{"formula": "clean Si(111) 2×2, adatom/rest-atom reconstructed", "case": "surface Si atom (bonded to 5 Si; 1.1 Å below the adsorbate-free surface's top heavy atom) beside reacted AlMe3 (split into C2H6Al (on Si) and CH3 (on Si)), coverage = 0.65/nm2", "xc": "r2SCAN ΔSCF on r2SCAN+rVV10 geometries", "remark": "its lab check passed, but had no case like this; the real surface's full reconstruction is left out; other products may be lower", "Si 2p3/2 BE (vs. E_vac of the adsorbate-free surface, one-point calibration to experiment) [eV]": 104.63, "ΔBE(Si 2p3/2) vs. the substrate peak [eV]": 0.55, "initial-state contribution to the Si 2p3/2 core-level shift relative to the substrate peak [eV]": 0.71, "relaxation contribution to the Si 2p3/2 chemical shift with respect to the substrate peak [eV]": -0.16}
{"formula": "bare Si0.5Ge0.5(100), with buckled dimers (p(2×2))", "case": "surface Si atom (bonded to 2 Si and Ge, and to N of the adsorbate; 0.6 Å below the adsorbate-free surface's top heavy atom) beside intact adsorbed Hf(NMe2)4, coverage 0.82 per nm²", "xc": "r2SCAN ΔSCF on r2SCAN+rVV10 geometries", "remark": "its lab check passed, but had no case like this; one random arrangement of the alloy; a bond of the surface opens", "Si 2p3/2 BE (vs. E_vac of the adsorbate-free surface, one-point calibration to experiment) [eV]": 104.67, "ΔBE(Si 2p3/2) vs. the substrate peak [eV]": 0.46, "initial-state contribution to the Si 2p3/2 core-level shift relative to the substrate peak [eV]": 0.28, "relaxation contribution to the Si 2p3/2 chemical shift with respect to the substrate peak [eV]": 0.18}
{"formula": "dried amorphous SiO2, with strained, exposed Si and 1.4 free OH per nm²", "case": "Si atom (bonded to 2 H and 2 N) of intact adsorbed SiH2(NHtBu)2, coverage 0.69 per nm²", "xc": "PBEsol ΔSCF on r2SCAN+rVV10 geometries", "remark": "its lab check passed, but had no case like this; one small patch, and a learned potential made the glass; the surface is metastable, as it has a lower form", "Si 2p3/2 BE (vs. E_vac of the adsorbate-free surface, one-point calibration to experiment) [eV]": 107.69, "ΔBE(Si 2p3/2) vs. the substrate peak [eV]": -0.88}
{"formula": "bare (0001)-oriented β-Si₃N₄ surface", "case": "surface Si atom (bonded to 3 N, and to F of the adsorbate; 0.2 Å below the adsorbate-free surface's top heavy atom) beside the adsorbed product of the step WF5* → WF4* + F* (earlier: WF6 dissociates at its bond to F), coverage = 0.67/nm2", "xc": "PBEsol ΔSCF on r2SCAN+rVV10 geometries", "remark": "its lab check passed, but had no case like this; the surface is metastable, as it has a lower form; the product may have lower forms", "Si 2p3/2 BE (vs. E_vac of the adsorbate-free surface, one-point calibration to experiment) [eV]": 106.57, "ΔBE(Si 2p3/2) vs. the substrate peak [eV]": -0.15}